First-principles data

PET-OMat-S (machine-learned potential) predicts that the (11-20) trigonal InCr2Cl6 surface (P-31m, No. 162) (d_slab = 12.4 Å) has a surface formation energy of 0.09 J/m^2.
HSE06 hybrid DFT gives the (100) tetragonal Nb7Ti surface (I4/mmm, No. 139) (d_slab = 4.6 Å) a WF of 4.43 eV.